First-principles data

With Buckingham (force field), we obtain for rutile (TiO2) (uniaxial [001] strain of -2%) a lowest optical phonon at the zone centre (negative if imaginary) of 144.8 cm⁻¹.
With LDA, we obtain for hexagonal close-packed Al ([1-100]–[11-20] shear strain: +3%) a lowest optical phonon at the zone centre (negative if imaginary) of 144.6 cm⁻¹.
Calculations on tetragonal Tl2CdGeTe4 (space group I-42m) (uniaxial [001] strain of +1%) with PBE yield a lowest optical phonon at the zone centre (negative if imaginary) of 20.32 cm⁻¹.
Calculations on monoclinic SnIn (space group C2/m) with PBEsol yield a lowest optical phonon at the zone centre (negative if imaginary) of 27.80 cm⁻¹.
With PBEsol, we obtain for tetragonal NaSr2SiI (space group P4mm) (uniaxial [001] strain of -2%) a lowest optical phonon at the zone centre (negative if imaginary) of 40.97 cm⁻¹.
Calculations on tetragonal RbCuCrN2 (space group P-4m2) with PET-OMat-S (machine-learned potential) yield a lowest optical phonon at the zone centre (negative if imaginary) of 55.69 cm⁻¹.
Calculations on orthorhombic LuYIn2O6 (space group Imm2) with PBEsol yield a lowest optical phonon at the zone centre (negative if imaginary) of -128.8 cm⁻¹, a mean electronic relative permittivity of 4.645 and a long-wavelength refractive index (mean over directions) of 2.155.
With r2SCAN, we obtain for L12-ordered Cu3Ag (+2% biaxial (001) strain at constant perpendicular cell length) a lowest optical phonon at the zone centre (negative if imaginary) of 111.2 cm⁻¹.
With MACE-MPA-0 (machine-learned potential), we obtain for tetragonal NaBiTi2O6 (space group P4mm) a lowest optical phonon at the zone centre (negative if imaginary) of 88.02 cm⁻¹.
With PBEsol, we obtain for a sheet of Si a lowest optical phonon at the zone centre (negative if imaginary) of -125.8 cm⁻¹.
Calculations on Ga3P2As (space group P3m1) (+1.5% uniaxial strain along [0001]) with PET-OMat-S (machine-learned potential) yield a lowest optical phonon at the zone centre (negative if imaginary) of 61.84 cm⁻¹.
With MACE-MPA-0 (machine-learned potential), we obtain for cubic TiC (uniaxial [001] strain of -2%) a lowest optical phonon at the zone centre (negative if imaginary) of 457.3 cm⁻¹.